Calculations on CrCo2GaC (space group P4/mmm) with DFT-r2SCAN yield an electronic density of states near the Fermi level (within about 0.4 eV) of 0.559 states/eV per atom, a spin polarization around the Fermi energy of -30.43 % and a largest local magnetic moment (spin contribution) of 1.725 μB.
With mBEEF, we obtain for the Mg_In defect in tetragonal Ca₅In (space group P4/mmm) (1 in 4) an electronic density of states near the Fermi level (within about 0.4 eV) of 0.824 states/eV per atom.